Simulation summary

Formula, Symmetry, Case, Functional, Remark, Result
Y-Cu-Ag-Al compound Y3CuAg2Al3, "P-62m, #189", -, PBEsol, -, electronic DOS in a window of about ±0.4 eV centered on the Fermi energy 0.559 states/eV per atom; alloy formation enthalpy from the P-62m parent compounds YAgAl and YCuAl -12.55 meV atom⁻¹
Sc-Zn-Al compound Sc3Zn4Al2, "C2/m, #12", "(0 0 1) surface plane, 14.5 Å film", HSE03, -, calculated E_gap 0.00 eV
barium aluminum gallium oxide (BaAl2Ga2O7), "P63/m, #176", -, PBEsol, -, volume per atom 12.2 Å^3/atom
gadolinium nickel aluminum germanide (GdNiAl4Ge2), "R-3m, #166", "Sn atom occupying a Ge lattice site (SnGe), 1 in 8", HSE06, doubtful: it includes the strain energy of another functional's geometry, substitutional energy 0.83 eV
lanthanum cobalt platinum oxide (La2CoPtO6), "P21/c, #14", "(0 1 0) surface plane, 5.8 Å film", PBEsol, -, ⟨dNN⟩ 1.988 Å; extent of the slab's atomic coordinates along the surface normal 4.836 Å; separation of the closest pair of atoms 1.752 Å
SrO4Cl2, -, 2D sheet, SCAN, -, EA 1.65 eV
BaBr2F8, I-4, -, HSE06, -, calculated maximum gap around the Fermi energy 5.458 eV; calculated gap between the highest occupied and lowest unoccupied levels 5.458 eV
magnesium nickel bromide (Mg2NiBr6), "C2/m, #12", "2D sheet, 1 layer", PET-OMat-S+D3(BJ) (machine-learned potential), -, cleaving energy 0.22 J/m²
La-Au-Al compound La2Au2Al, "P4/mbm, #127", -, r2SCAN, -, electronic DOS in a window of about ±0.2 eV centered on the Fermi energy 0.661 states/eV per atom
Hf3Zr3CN5, "Pmm2, #25", -, HSE06, -, electronic DOS in a window of about ±0.4 eV centered on the Fermi energy 0.227 states/eV per atom
Li2PtO3 (lithium platinate), "C2/m, #12", "(0 1 0) surface plane, 13.5 Å film", OFR2, -, work function φ 5.13 eV
Ti-V-Sn compound TiV5Sn2, "P-4m2, #115", "neutral Ti vacancy (Vac_Ti), 32-atom cell, from the pure elements", r2SCAN, -, E_form 2.15 eV